Calculated properties

Y$_2$NiInSn$_5$ intermetallic [Amm2], (011) surface, no spin by r²SCAN → surface energy 0.9 J m⁻²
Ti2Sn3O10 [P42/mnm] by r²SCAN → magnetic moment per atom 0.0 μB/atom
TiS$_3$ (titanium trisulfide) [P2$_1$/m] by DD-RSH-CAM → calculated smallest vertical gap relative to the band gap E$_g$, both from DD-RSH-CAM 0.03 eV
Ag$_2$CdGeS$_4$ [Pna2$_1$] by r²SCAN → magnetic moment per atom 0.0 μB/atom